trigonal Al3 Ni2 (space group P-3m1, trigonal), Mn diffusion by exchange with a vacancy, replacing aluminum, with an aluminum-site vacancy as its partner | RPBE on r2SCAN geometries (remark: not checked against measurements; an upper bound; activation energies built on it missed their lab check) | migration barrier within the (001) plane: 0.65 eV | upper limit on the migration energy for diffusion in all three dimensions: 1.02 eV | highest transition-state energy among the impurity hops, referenced to the ground-state impurity–vacancy complex: 0.63 eV
cubic hafnium nitride (space group Fm-3m, cubic), migration of the Cd interstitial | optB86b-vdW on r2SCAN geometries (remark: not checked against measurements) | 3D migration barrier: 2.66 eV | dissolution energy of Cd at the rate-limiting saddle point (reference: bulk cadmium): 14.79 eV | ΔE (true interstitial − most stable form, on a host atom's site): 2.01 eV | migration barrier for purely interstitial diffusion, without occupying a host lattice site: 0.64 eV
α-quartz germanium dioxide, migration of the Al interstitial, path: the lowest for long-range travel along one line, charge +3 | hybrid DFT (HSE06) (remark: not checked against measurements) | barrier height for migration: 0.46 eV
diffusion of the pair of substitutional Sn and a vacancy on Si sites along the (114)[1-10] symmetric tilt grain boundary in C11b WSi2 | DFT (r2SCAN) (remark: not checked against measurements) | barrier height for diffusive migration along [1-10]: 2.86 eV | barrier height for diffusive migration along [22-1]: 3.72 eV